According to DFT (r2SCAN), a Lu-for-Mn substitution in tau-manganese aluminum (1 in 16) (remark: doubtful) has a total spin magnetic moment of the cell of 42.08 Bohr magnetons. According to hybrid DFT (HSE06), V substituting for U in USiS in P4/nmm (1 in 8) has a total spin magnetic moment of the cell of 15.14 Bohr magnetons and a maximum site-projected spin moment of 1.878 Bohr magnetons. At the PBEsol+U level, an O-for-N substitution (next to 1 Zr) in tetragonal ordered BaZr₀.₅Ti₀.₅N₂ in P4mm, No. 99 (1 in 16) (remark: doubtful) shows a total spin magnetic moment of the cell of 0.333 Bohr magnetons and a maximum site-projected spin moment of 0.034 Bohr magnetons. According to r2SCAN+rVV10, Li substituting for Pb in PbCdZn2Se4 in I-4 (1 in 4) (remark: doubtful) has a total spin magnetic moment of the cell of 0.111 Bohr magnetons and a maximum site-projected spin moment of 0.065 Bohr magnetons. According to DFT (PBEsol), Ga substituting for Ge in Y2GeMoO8 in I-4 (1 in 4) has a total spin magnetic moment of the cell of 1 Bohr magnetons and a maximum site-projected spin moment of 0.061 Bohr magnetons. At the HLE16 level, a Pt-for-vanadium substitution in orthorhombic Ni₃V₂O₈ (nickel orthovanadate) in Cmce, No. 64 (1 in 4) shows a total spin magnetic moment of the cell of 10.99 Bohr magnetons and a maximum site-projected spin moment of 1.417 Bohr magnetons. At the DFT (PBEsol) level, a neutral vacancy on the In sublattice in tetragonal ordered LiIn₀.₅Ga₀.₅Se₂ in I-4, No. 82 (40-atom cell) shows a total spin magnetic moment of the cell of 1 Bohr magnetons and a maximum site-projected spin moment of 0.121 Bohr magnetons. According to RS-DDH, a neutral vacancy on the Sc sublattice (site 3 of 4) in tetragonal ordered Sc₀.₆₂₅Al₀.₃₇₅N in P4mm, No. 99 (32-atom cell) (remark: doubtful) has a total spin magnetic moment of the cell of 0.250 Bohr magnetons and a maximum site-projected spin moment of 0.120 Bohr magnetons. According to r2SCAN+rVV10, a Pb-for-Al substitution (site 2 of 2) in triclinic Ga₄Al₃As₇ in P1, No. 1 (1 in 6) (remark: doubtful: the moment doesn't fit the electron count, so bands are partly filled on this k-mesh) has a total spin magnetic moment of the cell of 0.815 Bohr magnetons and a maximum site-projected spin moment of 0.094 Bohr magnetons. At the mBEEF level, a Sc-for-Mg substitution in rhombohedral MgVI₄ in R-3m, No. 166 (1 in 4) shows a total spin magnetic moment of the cell of 13 Bohr magnetons and a maximum site-projected spin moment of 2.721 Bohr magnetons. According to HISS, a neutral vacancy on the P sublattice (site 2 of 4) in orthorhombic ordered In₀.₂Al₀.₈P₀.₈As₀.₂ in Imm2, No. 44 (30-atom cell) has a total spin magnetic moment of the cell of 1 Bohr magnetons and a maximum site-projected spin moment of 0.062 Bohr magnetons. According to N12, a Se-for-P substitution (site 2 of 2) in trigonal Al₂NP in P3m1, No. 156 (1 in 8) (remark: doubtful) has a total spin magnetic moment of the cell of 0.122 Bohr magnetons and a maximum site-projected spin moment of 0.006 Bohr magnetons. At the r2SCAN+D4 level, a neutral vacancy on the Ga sublattice in tetragonal Ga₂AlBN₄ in P-42m, No. 111 (32-atom cell) shows a total spin magnetic moment of the cell of 3 Bohr magnetons and a maximum site-projected spin moment of 0.451 Bohr magnetons. At the DFT (r2SCAN) level, a Sc-for-Sr substitution (8-fold site) in orthorhombic SrHfO₃ (strontium hafnate) in Cmcm, No. 63 (1 in 8) shows a total spin magnetic moment of the cell of 1 Bohr magnetons and a maximum site-projected spin moment of 0.596 Bohr magnetons. At the DFT (PBEsol) level, a neutral Mo vacancy (next to 5 S and 1 Te) in a sheet of Mo4S5Se2Te (36-atom cell) (remark: doubtful: the moment doesn't fit the electron count, so bands are partly filled on this k-mesh) shows a total spin magnetic moment of the cell of 1 Bohr magnetons and a maximum site-projected spin moment of 0.193 Bohr magnetons. At the TASK level, La substituting for Ba (5-fold site) in Ba2OFAt in C2/m (1 in 12) shows a total spin magnetic moment of the cell of 0.993 Bohr magnetons.